Calculated properties

We ran r2SCAN+SOC on the Y₂PtSi(001) surface (P2₁/m, monoclinic) (slab thickness = 7.3 Å) (remark: doubtful) and found that its vacuum work function is 2.50 eV.
We ran r2SCAN+D3(BJ) on V₄C₂Si (Cmcm, orthorhombic) and found that its DOS within ~0.4 eV of E_F is 0.561 states/eV per atom.
We ran r²SCAN on the Y₃PtZn₃Si₂(10-10) surface (P-62m, hexagonal) (slab thickness = 5.9 Å) (remark: doubtful) and found that its DOS within ~0.2 eV of E_F is 0.436 states/eV per atom.
We ran HSE on a (100) thin film of ZrPd₂Cu (~8 Å thick ({110} of the parent tetragonal lattice)) and found that its vacuum work function is 4.02 eV.
When Re(Ge) (site 1 of 2) in ST12 germanium (1 of 48 replaced) is calculated with B1WC, the net spin magnetic moment per cell is 1 μB and the largest local magnetic moment (spin contribution) is 0.824 μB.
When the TiPt₂Cu(100) surface (I4/mmm, tetragonal) (slab thickness = 7.8 Å) is calculated with TASK, the vacuum work function is 4.57 eV.
When Rh(Ir) in La₃IrO₇ (Cmcm, orthorhombic) (1 of 4 replaced) is calculated with GGA-PBEsol, the substitution energy is 0.20 eV.
When a neutral Cs vacancy in Cs2InCl5 (I4mm) (32-atom cell) is calculated with GGA-PBEsol, the net spin magnetic moment per cell is 0.998 μB and the largest local magnetic moment (spin contribution) is 0.045 μB.